Q: What does LC-ωPBE-D3(BJ)/SMD//B3LYP-D4 give for the aqueous cleavage of the Ge-O bond of GeF3-OGe(OH)3 (a cluster model of GeO2) by F⁻ (3 further explicit waters, etchant at 1 mol/L, associative path) (remark: this method missed its lab check)?
A: The fourth transition-state free energy with respect to infinitely separated reactants (germanium–oxygen bond cleavage, 25 °C) is -40.8 kJ mol⁻¹ and the ΔG(separated reactants → product complex) at 25 °C is -69.3 kJ mol⁻¹.

Task: estimate the HSE06 on r2SCAN geometries result for a Zn atom (bonded to 3 O; 1.44 Å from the defect) at an O vacancy holding one H (charge -1; as H on metal; the missing O was bonded to 1 Ga and 3 Zn; nearest metals Zn at 1.4 Å, Zn at 1.4 Å, Zn at 1.6 Å, Zn at 3.4 Å and Zn at 3.4 Å) in amorphous mixed oxide of indium, gallium and zinc in the atomic proportions 1:3:6 (remark: such values missed their lab check; a learned potential made the glass; metals trap two of the electrons, and in HSE06 such forms are almost never as stable as charge +1).
Answer: C_Q(⁶⁷Zn) 22.1 MHz

Q: What does LAK on r2SCAN geometries give for a Ga atom (bonded to 4 O at 1.81 to 1.86 Å) in amorphous mixed oxide of indium, gallium and zinc in the atomic proportions 3:2:1 (defect-free, quenched sample 1) (remark: such values missed their lab check; a learned potential made the glass)?
A: The ⁷¹Ga C_Q is 11.5 MHz.

Q: What does r²SCAN give for one O atom captured by the Al monovacancy in NbAl3 (niobium trialuminide) in I4/mmm (the lowest of the inequivalent Al sites, O next to 4 Al and 1 Nb)?
A: The q_Bader(O) is -1.82 e and the oxygen atomic volume V from Bader partitioning is 12.4 Å3.

Task: estimate the transition-state theory on HSE06-D3(BJ)//r2SCAN+rVV10 result for the reaction O-H* + Mo(NtBu)2(NMe2)2 → O-Mo(NtBu)2(NMe2)* + HNMe2 (Mo(NtBu)2(NMe2)2 = bis(tert-butylimido)bis(dimethylamido)molybdenum) at a full inhibitor layer of (dimethylamino)trimethylsilane (bound by SiMe3(NMe2) + H* → SiC3H9* + C2H7N; 2.8 per nm²), less one molecule per cell, on amorphous SiO2 with 4.1 OH per nm² (1.45 nm² cell, gas at 10 Pa) (remark: not checked against measurements; one patch of a glass that a learned potential made; the slab has a lower form; with estimated vibrations).
Answer: log10(net TOF / s⁻¹) at 150 °C, without competing reactions 1.5, log10(net TOF / s⁻¹) at 250 °C, without competing reactions 0.4 and log10(net TOF / s⁻¹) at 350 °C, without competing reactions -0.4

Task: estimate the PBEsol on r2SCAN+rVV10 geometries result for a superlattice of alternating rutile TiO2 and SiO2 layers in the (001) orientation (5 and 1 cation planes in turn, stress-free, space group C2/m, the ideal rutile cell's axes a ≤ b) (remark: not checked against measurements).
Answer: average Born effective charge of Ti along the a axis 5.83 e, average Born effective charge of Ti along the b axis 5.83 e, mean Born effective charge Z*cc of Ti 7.09 e, average Born effective charge of Si along the a axis 4.68 e, average Born effective charge of Si along the b axis 4.68 e and mean Born effective charge Z*cc of Si 5.39 e

Q: What does G0W0 from r2SCAN + r2SCAN relaxation energies give for silicon substituting for beryllium (Si_{Be}) in alpha-beryllium oxide (remark: an unsure finite-size correction; a charge may not be stable; the host's gap may be too narrow; not converged with the cell's size; not checked against measurements)?
A: The triple acceptor level (3-/2-) above Ev is 9.55 eV.

Task: estimate the HISS result for C-for-O substitution with extra H near the interface of a-SiO2 capping a-InGaZnO4 (model 2) (1.7 Å into the amorphous SiO2 from interface 1) (remark: one site in one model; not checked against measurements).
Answer: Eb(H) at constant q = +1 (vs. free H atom, Eb > 0 means bound) 4.04 eV, Eb(H) at constant q = 0 (vs. free H atom, Eb > 0 means bound) 4.57 eV, H binding energy with EF at midgap of a-InGaZnO4 (free-atom reference, positive = bound) 3.62 eV and H binding energy with EF at the conduction band edge of a-InGaZnO4 (free-atom reference, positive = bound) 4.37 eV